First-principles data

SOGGA predicts that tetragonal NaHg2GaS4 in #121 has a me* of 0.12 m₀.